When gaseous Ta(iPr)Cl4 (name: tetrachloro(isopropyl)tantalum) is calculated with binary-encounter-Bethe (BEB) theory on G0W0 levels//ωB97X-D3(BJ) (remark: not checked against measurements), the k_ion (Maxwellian electrons, kBT = 2 eV) is 5e-16 m³/s, the k_ion (Maxwellian electrons, kBT = 3 eV) is 4.8e-15 m³/s, the k_ion (Maxwellian electrons, kBT = 5 eV) is 3.5e-14 m³/s and the k_ion (Maxwellian electrons, kBT = 10 eV) is 1.9e-13 m³/s. We ran binary-encounter-Bethe (BEB) theory on Hartree-Fock orbitals with an ωB97M-V threshold on gaseous Se(OH)(OtBu) (name: (tert-butoxo)(hydroxo)selenium) (remark: not checked against measurements) and found that its k_ion (Maxwellian electrons, kBT = 2 eV) is 4.5e-16 m³/s, its k_ion (Maxwellian electrons, kBT = 3 eV) is 3.2e-15 m³/s, its k_ion (Maxwellian electrons, kBT = 5 eV) is 2e-14 m³/s and its k_ion (Maxwellian electrons, kBT = 10 eV) is 1.1e-13 m³/s. When gaseous GaH2(OtBu) (name: (tert-butoxo)dihydridogallium) is calculated with binary-encounter-Bethe (BEB) theory on G0W0 levels//ωB97X-D3(BJ) (remark: not checked against measurements), the k_ion (Maxwellian electrons, kBT = 2 eV) is 3e-16 m³/s, the k_ion (Maxwellian electrons, kBT = 3 eV) is 2.8e-15 m³/s, the k_ion (Maxwellian electrons, kBT = 5 eV) is 2e-14 m³/s and the k_ion (Maxwellian electrons, kBT = 10 eV) is 1.1e-13 m³/s. When gaseous RhCp(CO)(NCMe) (name: (acetonitrile)(carbonyl)(cyclopentadienyl)rhodium) is calculated with binary-encounter-Bethe (BEB) theory on G0W0 levels//ωB97X-D3(BJ) (remark: not checked against measurements), the k_ion (Maxwellian electrons, kBT = 2 eV) is 2.5e-15 m³/s, the k_ion (Maxwellian electrons, kBT = 3 eV) is 1.2e-14 m³/s, the k_ion (Maxwellian electrons, kBT = 5 eV) is 5.7e-14 m³/s and the k_ion (Maxwellian electrons, kBT = 10 eV) is 2.4e-13 m³/s. When gaseous GaMe2(NSi2H6) (name: (disilylamido)dimethylgallium) is calculated with binary-encounter-Bethe (BEB) theory on G0W0 levels//ωB97X-D3(BJ) (remark: not checked against measurements), the k_ion (Maxwellian electrons, kBT = 2 eV) is 4.6e-16 m³/s, the k_ion (Maxwellian electrons, kBT = 3 eV) is 4.1e-15 m³/s, the k_ion (Maxwellian electrons, kBT = 5 eV) is 2.8e-14 m³/s and the k_ion (Maxwellian electrons, kBT = 10 eV) is 1.5e-13 m³/s. We ran binary-encounter-Bethe (BEB) theory on G0W0 levels//ωB97X-D3(BJ) on gaseous TeCl(NHMe) (name: chloro(methylamido)tellurium) (remark: not checked against measurements) and found that its k_ion (Maxwellian electrons, kBT = 2 eV) is 7.5e-16 m³/s, its k_ion (Maxwellian electrons, kBT = 3 eV) is 4.9e-15 m³/s, its k_ion (Maxwellian electrons, kBT = 5 eV) is 2.6e-14 m³/s and its k_ion (Maxwellian electrons, kBT = 10 eV) is 1.2e-13 m³/s. We ran binary-encounter-Bethe (BEB) theory on G0W0 levels//ωB97X-D3(BJ) on gaseous SnMeCl2 (name: dichloro(methyl)tin) (remark: not checked against measurements) and found that its k_ion (Maxwellian electrons, kBT = 2 eV) is 4e-16 m³/s, its k_ion (Maxwellian electrons, kBT = 3 eV) is 3.3e-15 m³/s, its k_ion (Maxwellian electrons, kBT = 5 eV) is 2.2e-14 m³/s and its k_ion (Maxwellian electrons, kBT = 10 eV) is 1.1e-13 m³/s. When gaseous Ir(acac)(CO) (name: (acetylacetonato)(carbonyl)iridium) is calculated with binary-encounter-Bethe (BEB) theory on G0W0 levels//ωB97X-D3(BJ) (remark: not checked against measurements), the k_ion (Maxwellian electrons, kBT = 2 eV) is 1.5e-15 m³/s, the k_ion (Maxwellian electrons, kBT = 3 eV) is 8.5e-15 m³/s, the k_ion (Maxwellian electrons, kBT = 5 eV) is 4.3e-14 m³/s and the k_ion (Maxwellian electrons, kBT = 10 eV) is 2e-13 m³/s. When gaseous BH(OMe)2 (name: dimethoxyborane) is calculated with binary-encounter-Bethe (BEB) theory on G0W0 levels//ωB97X-D3(BJ) (remark: not checked against measurements), the k_ion (Maxwellian electrons, kBT = 2 eV) is 1.3e-16 m³/s, the k_ion (Maxwellian electrons, kBT = 3 eV) is 1.4e-15 m³/s, the k_ion (Maxwellian electrons, kBT = 5 eV) is 1.1e-14 m³/s and the k_ion (Maxwellian electrons, kBT = 10 eV) is 6.7e-14 m³/s. We ran binary-encounter-Bethe (BEB) theory on G0W0 levels//ωB97X-D3(BJ) on gaseous Si(NMe2)2 (name: bis(dimethylamido)silicon) (remark: not checked against measurements) and found that its k_ion (Maxwellian electrons, kBT = 2 eV) is 9.4e-16 m³/s, its k_ion (Maxwellian electrons, kBT = 3 eV) is 6e-15 m³/s, its k_ion (Maxwellian electrons, kBT = 5 eV) is 3.3e-14 m³/s and its k_ion (Maxwellian electrons, kBT = 10 eV) is 1.5e-13 m³/s. We ran binary-encounter-Bethe (BEB) theory on G0W0 levels//ωB97X-D3(BJ) on gaseous WO(NH2)2 (name: diamidooxotungsten) (remark: not checked against measurements) and found that its k_ion (Maxwellian electrons, kBT = 2 eV) is 1.2e-15 m³/s, its k_ion (Maxwellian electrons, kBT = 3 eV) is 5.7e-15 m³/s, its k_ion (Maxwellian electrons, kBT = 5 eV) is 2.6e-14 m³/s and its k_ion (Maxwellian electrons, kBT = 10 eV) is 1.1e-13 m³/s. We ran binary-encounter-Bethe (BEB) theory on G0W0 levels//ωB97X-D3(BJ) on gaseous Sn(OMe)2 (name: dimethoxotin) (remark: not checked against measurements) and found that its k_ion (Maxwellian electrons, kBT = 2 eV) is 4e-16 m³/s, its k_ion (Maxwellian electrons, kBT = 3 eV) is 3.1e-15 m³/s, its k_ion (Maxwellian electrons, kBT = 5 eV) is 2e-14 m³/s and its k_ion (Maxwellian electrons, kBT = 10 eV) is 9.9e-14 m³/s.